Computed values

Calculations on the reaction NH3* → NH2* + H* on Mo(321) precovered with 9.0 C per nm² (1.11 nm² cell) with harmonic transition-state theory on r2SCAN+rVV10//rev-vdW-DF2 (remark: the same calculation in rev-vdW-DF2 missed its lab check on clean surfaces' barriers; the surface itself rearranges; the search may have missed a lower arrangement of the layer; may include a further rebuilding of the surface) yield a log10(kf/s⁻¹) at 200 °C of 3.4, a log10(kf/s⁻¹) at 300 °C of 4.9 and a log10(kf/s⁻¹) at 400 °C of 6.0. With harmonic transition-state theory on optB88-vdW//rev-vdW-DF2, we obtain for the reaction Ru(CH3C(CH)CHC(CH2)CH3)(dmpd)* → Ru(dmpd)* + CH3C(CH)CHC(CH2)CH3* on Ru(0001) (dmpd: 2,4-dimethylpentadienyl) (remark: the same calculation in rev-vdW-DF2 missed its lab check on barriers) a log10(kf/s⁻¹) at 200 °C of 8.7, a log10(kf/s⁻¹) at 300 °C of 9.6, a log10(kf/s⁻¹) at 400 °C of 10.3 and a common logarithm of the rate constant of the back reaction in s⁻¹ per site, at 300 °C and unit coverages of 6.1.